Computed values

Task: estimate the r2SCAN result for a Zn atom (bonded to 4 O and 1 H; to 5 O without the defect; 1.99 Å from the defect) at an O vacancy holding two H (charge 0; as two H on metals; the missing O was bonded to 3 In and 1 Zn; nearest metals Zn at 2.1 Å, In at 2.2 Å, In at 2.3 Å, In at 2.5 Å and Zn at 3.1 Å) in amorphous oxide with a metal composition of In:Ga:Zn = 4:2:3 (remark: such values missed their lab check; a learned potential made the glass).
Answer: quadrupole coupling C_Q of ⁶⁷Zn -21.2 MHz and field-gradient asymmetry η 0.45

Q: What does optB88-vdW//rev-vdW-DF2 give for the surface reaction CHCCCHCC_ads → CCCHCC_ads + CH_ads over Ru(10-11) (remark: not checked against measurements)?
A: The reaction energy (each species adsorbed separately) is -0.41 eV.

Task: estimate the B2GP-PLYP-D3(BJ)//ωB97X-D3(BJ) result for the removal of one fluorine atom from an isolated WF2(OH) molecule to leave WF(OH) (remark: not checked against measurements; a ground state's spin is unsure).
Answer: bond dissociation energy at 0 K 5.27 eV

Task: estimate the r2SCAN+rVV10 result for a single Ir atom adsorbed on Cu(110) at a biaxial strain of −1.5% (remark: not checked against measurements; a lower route may have been missed; the adatom is metastable, as it's lower once it enters or rearranges the surface).
Answer: hopping diffusion barrier in the second easiest direction 2.398 eV and barrier for exchange with a surface atom 0.195 eV

Task: estimate the rev-vdW-DF2 result for the band of the rock of CH3 bonded to N (the 3rd highest in wavenumber of 3 such; 2 modes per cell) at the reacting site after the step O-H* + SiMe2(NMe2)2 → O-SiMe2(NMe2)* + HNMe2 on hydroxylated (0001) surface of α-Al2O3 at a bridging OH coverage of 15.3 nm⁻² (slab model with a cell area of 1.4 nm²) (remark: not checked against measurements; the product may have lower forms).
Answer: infrared intensity (per cell, field normal to the surface) 0.0 km/mol

Task: estimate the r2SCAN+rVV10 result for the reaction O-H* + Hf(NEtMe)4 → O-Hf(NEtMe)3* + HNEtMe (Hf(NEtMe)4 = tetrakis(ethylmethylamido)hafnium) on amorphous SiO2 dried to 1.4 free OH per nm², with strained Si atoms exposed (1.45 nm² periodic slab model) (remark: one patch of a glass that a learned potential made; the path is probably at a poor site; the slab has a lower form).
Answer: length of the new Hf-O bond in the product 1.98 Å

Q: What does HISS give for an O vacancy with added H near the interface of amorphous Al2O3 on amorphous SiO2 (0.6 Å into the amorphous Al2O3 from interface 1) (remark: one site in one model; a lower structure may be missing; the passivant doesn't stay bonded at the defect; its depth differs with its charge; not checked against measurements)?
A: The binding energy (positive if bound) relative to a free H atom (charge +2 before and after) is 0.50 eV.

Task: estimate the r2SCAN result for Ge [Fd-3m] (under negative hydrostatic pressure).
Answer: volume change (at 12% mean linear strain) 40.5 %, volume change (at 14% mean linear strain) 48.2 %, volume change (at 16% mean linear strain) 56.1 %, volume change (at 18% mean linear strain) 64.3 % and volume change (at 20% mean linear strain) 72.8 %